DFT results

Crystal & Case & Theory & Remark & Result \\
\hline
HCO adsorbed on Ir(111) precovered with 7.8 O per nm² & 1.03 nm² cell & rev-vdW-DF2 & this method missed its lab check on clean surfaces & formation energy relative to CH4(g), H2O(g) and H2(g) 2.00 eV; ΔE_ads relative to the clean surface (positive = weaker adsorption) 0.86 eV \\
fluorine interstitial (F_i) in low-density amorphous InGaZnO4, density 5.24 g/cc & site of a threefold-coordinated fluoride anion at charge -1, F bound to Ga at 2.18 Å and In at 2.20 and 2.33 Å, EF at the bottom of the conduction band, with respect to ½F2 & DD-PBE0 & a learned potential made the glass; not checked against measurements; one site in one model & ΔEf (charge -1) -3.32 eV \\
cyclo[CH2CH2CH2CH2CH2CH](ads) on Rh(211) & - & optB88-vdW//rev-vdW-DF2 & the same calculation in rev-vdW-DF2 missed its lab check & E_f (vs. CH4(g), H2(g)) 3.38 eV \\
CH3CH(CH3)C(CH3)CH3 adsorbed on Ru/Si-terminated CsCl-type RuSi(110) & - & RPBE//rev-vdW-DF2 & the same calculation in rev-vdW-DF2 missed its lab check & E_f (vs. CH4(g), H2(g)) 5.70 eV \\
Ru(hfac)(CO)2 adsorbed on Ru(0001) & hfac: hexafluoroacetylacetonate & rev-vdW-DF2 & this method missed its lab check & ΔEf (vs. Ru(s), CH4(g), H2O(g), HF(g), H2(g)) 10.43 eV \\
an O vacancy near the interface of Al2O3 on 4H-SiC(0001) & 0.8 Å into the amorphous Al2O3 from interface 1, the Si face, (0001), of 4H-SiC against Al2O3, at a site bonded to 1 Al + 1 Si, Fermi level at the VBM of 4H-SiC, against O2 molecules & HISS & one site in one model; includes a wider rearrangement of the stack; not checked against measurements & ΔEf, charge state 0 5.81 eV \\
one added water molecule (whole or as two hydroxyls) in amorphous In-Ga-Zn oxide (In:Ga:Zn = 1:3:2) & at a site beside a void where it rests at charge 0 as two hydroxyls, with O bonded to Ga at 1.91 Å, Zn at 2.05 Å, and O bonded to Zn at 2.03 Å, Zn at 2.06 Å, In at 2.17 Å, Fermi level at the conduction band minimum, against water vapour & HSE06 (relaxed in HSE06) & a learned potential made the glass; not checked against measurements, and a related check on crystals missed; without dispersion; one site in one model; includes a lasting rearrangement of the glass & ΔEf (charge 0) -1.18 eV \\
AlH(CH3)2Br adsorbed on Al-terminated γ-TiAl(110) & - & optB88-vdW//rev-vdW-DF2 & the same calculation in rev-vdW-DF2 missed its lab check; a bond is so stretched that an adsorbate may be little more than its pieces; some starts fell apart, so it may be short-lived & formation energy referenced to solid Al and gas-phase HBr, CH4 and H2 -1.44 eV \\
oxygen vacancy (V_O) close to the interface between amorphous Al2O3 and amorphous InGa3Zn2O8 & 3.9 Å deep in a-InGa3Zn2O8 from interface 2, bonded to 2 Ga and 1 Zn, for EF at the valence band edge of a-InGa3Zn2O8 and O2 molecules as the reservoir & DFT (r2SCAN) & one site in one model; a lower structure may be missing; not checked against measurements & ΔEf, charge state +2 0.66 eV \\
CH2CCHC on the Co/Si-terminated CoSi(100) surface at an initial Si adatom coverage of 13.7 nm⁻² & 1.17 nm² surface supercell & r2SCAN+rVV10//rev-vdW-DF2 & the same calculation in rev-vdW-DF2 missed its lab check on clean surfaces; the slab's lower magnetic state isn't used & E_f (vs. CH4(g), H2(g)) 5.52 eV; ΔE_ads relative to the clean surface (positive = weaker adsorption) 0.21 eV \\
Ru(chd) adsorbed on Al-terminated RuAl(100) precovered with 9.3 Al per nm² & 1.07 nm² cell, chd: 1,3-cyclohexadiene & RPBE//rev-vdW-DF2 & the same calculation in rev-vdW-DF2 missed its lab check on clean surfaces & formation energy with Ru(s), CH4(g) and H2(g) as reference states 5.49 eV; ΔE_ads relative to the clean surface (positive = weaker adsorption) -1.30 eV \\
CH2C(CH2)NCCH2 adsorbate on the aluminum-terminated (001) face of θ-CuAl2 & - & r2SCAN+rVV10//rev-vdW-DF2 & the same calculation in rev-vdW-DF2 missed its lab check; the surface itself rearranges & formation energy relative to CH4(g), NH3(g) and H2(g) 5.25 eV \\
CHCHCHCC on the Ni/Si-terminated NiSi(111) surface at an initial Si adatom coverage of 13.0 nm⁻² & 1.16 nm² surface supercell & optB88-vdW//rev-vdW-DF2 & the same calculation in rev-vdW-DF2 missed its lab check on clean surfaces & E_f (vs. CH4(g), H2(g)) 6.39 eV; ΔE_ads relative to the clean surface (positive = weaker adsorption) 0.39 eV \\
CHCCH on Mo(111) & - & r2SCAN+rVV10//rev-vdW-DF2 & the same calculation in rev-vdW-DF2 missed its lab check & E_f (vs. CH4(g), H2(g)) 2.62 eV \\
SiBr* on TiSi2(131) (C54 phase, Si/Ti termination, cell with a < b < c) & - & optB88-vdW//rev-vdW-DF2 & the same calculation in rev-vdW-DF2 missed its lab check; some starts fell apart, so it may be short-lived & formation energy relative to SiH4(g), HBr(g) and H2(g) -1.51 eV \\
SiOCH(CH2N(CH3)2)(CH3) on the Ni-terminated δ-Ni2Si(100) surface (b < a < c) & - & optB88-vdW//rev-vdW-DF2 & the same calculation in rev-vdW-DF2 missed its lab check & formation energy w.r.t. CH4(g), NH3(g), H2O(g), SiH4(g) and H2(g) 1.73 eV \\
F on O's site in amorphous In-Ga oxide (In:Ga = 1:2) & at an O site originally bonded to Ga at 1.88 Å, Ga at 1.94 Å, Ga at 2.03 Å, Ga at 2.07 Å, Fermi level at the conduction band minimum, against ½F2 and ½O2 & DD-PBE0 & a learned potential made the glass; not checked against measurements; one site in one model; includes a lasting rearrangement of the glass & ΔEf (charge -1) 0.39 eV \\
CHCHCHC adsorbed on the Al/Ir-terminated IrAl(110) surface & - & optB88-vdW//rev-vdW-DF2 & the same calculation in rev-vdW-DF2 missed its lab check & E_f (vs. CH4(g), H2(g)) 4.86 eV \\
HfCl2 adsorbed on the Hf/N-terminated HfN(100) surface & - & rev-vdW-DF2 & this method missed its lab check & formation energy with Hf(s), HCl(g) and H2(g) as reference states -4.24 eV \\
Me-amd adsorbed on Al/Ni-terminated NiAl(110) precovered with 4.9 CN per nm² & 1.64 nm² cell, Me-amd: N,N'-dimethylacetamidinate & rev-vdW-DF2 & this method missed its lab check on clean surfaces & formation energy relative to CH4(g), NH3(g) and H2(g) 2.79 eV \\
an interstitial N2 molecule in amorphous In-Ga-Zn oxide (In:Ga:Zn = 4:1:1) & at a site beside a void where it rests at charge 0 as an N2 molecule, with N bonded to In at 2.43 Å, and N bonded to no metal, Fermi level at the conduction band minimum, against N2 gas & hybrid DFT (HSE06) & a learned potential made the glass; not checked against measurements; without dispersion; one site in one model & ΔEf (charge 0) 1.47 eV \\
interstitial Cl in a non-crystalline In-Ga-Zn mixed oxide (In:Ga:Zn = 10:1:1 by moles of metal) & site with chloride when q = -1, Cl–In bond lengths 2.48 and 2.51 Å, n-type limit with EF at the CBM, vs. 1/2 Cl2 & DFT (r2SCAN) & a learned potential made the glass; not checked against measurements; one site in one model; includes a lasting rearrangement of the glass & ΔEf (charge -1) -1.01 eV \\
CH3CH(CH3)O on W(110) & - & r2SCAN+rVV10//rev-vdW-DF2 & the same calculation in rev-vdW-DF2 missed its lab check & formation energy relative to CH4(g), H2O(g) and H2(g) 0.32 eV \\
an interstitial O2 molecule in amorphous In-Ga-Zn oxide (In:Ga:Zn = 5:1:3) & at a site beside a void where it rests at charge 0 as a triplet O2 molecule, with O bonded to no metal, and O bonded to no metal, Fermi level at the conduction band minimum, against O2 gas & HISS & a learned potential made the glass; not checked against measurements, and a related check on crystals missed; without dispersion; one site in one model & ΔEf (charge 0) 0.75 eV; ΔEf (charge -1) -0.10 eV \\